{"compound": "wurtzite MgSe", "space_group": "P63mc", "system": "+3.6% biaxial strain in the (11-20) plane", "method": "PBEsol", "remark": "without LO-TO splitting", "highest optical phonon frequency at Γ [1/cm]": 281}